Computed values

formula  space group  method  average volume per atom [Å^3/atom]
TaNbP2  Pmm2, No. 25  DFT-LDA  15.3
GaNbC2  P63mc  RPBE  14.0
FeNiO2  C2/m, No. 12  revPBE  9.8
In2Ga3P5  R3m, No. 160  MACE-MPA-0 (machine-learned potential)  23.2